According to hybrid DFT (HSE06), a (100)-oriented surface of Nb2IrSi2 in P4/mbm (9.2 Å film) has a density of states within about 0.2 eV of the Fermi level of 0.400 states/eV per atom.
According to DFT-PBEsol, a (010)-oriented surface of RuRhTe4 in P2_1/c (12.8 Å film) has a density of states within about 0.2 eV of the Fermi level of 0.468 states/eV per atom.
According to DFT-PBEsol, a (100)-oriented surface of Ba2Sr3Pd in Immm (11.0 Å film) has a density of states within about 0.2 eV of the Fermi level of 1.170 states/eV per atom.
According to DFT-PBEsol, a (100)-oriented surface of TiVN in P2_1/c (10.0 Å film) has a density of states within about 0.2 eV of the Fermi level of 0.775 states/eV per atom.
According to DFT (r2SCAN), Ba4Rh2AuZn in P-6m2 has a density of states within about 0.2 eV of the Fermi level of 0.785 states/eV per atom.
At the DFT-PBEsol level, a (100) film of HfPd2Cu (about 8 Å thick ({110} on the underlying tetragonal axes), with Au for the outermost Cu) shows a density of states within about 0.2 eV of the Fermi level of 0.767 states/eV per atom.
At the PBEsol+SOC level, VCl3 in P-31m shows a density of states within about 0.2 eV of the Fermi level of 1.029 states/eV per atom, a largest spin moment on one atom of 1.867 μB and a largest orbital moment on one atom, in size of 0.062 μB.
According to DFT (LDA), a (10-11)-oriented surface of VSn in P6/mmm (7.6 Å film) (remark: doubtful: the average over energy may be far from the value at the Fermi level itself, and can even change the other way) has a density of states within about 0.2 eV of the Fermi level of 0.988 states/eV per atom.